Simulation summary

| Compound | Symmetry | System | experiment | Theory | Workfunction [eV] |
|---|---|---|---|---|---|
| Tb2Fe3Al | P63/mmc | (10-10) surface | - | r²SCAN | 3.0 |
| VO2 | Pbcn | (110) surface | VO2 (P21/c): work function 4.81 eV | r²SCAN | 5.6 |
| cubic Gd-Co compound GdCo2(311) slab | Fd-3m, no. 227 | - | - | r²SCAN | 3.2 |
| monoclinic potassium copper selenide (K2Cu3Se3) | C2/m, no. 12 | (001) facet | - | r2SCAN+rVV10 | 2.6 |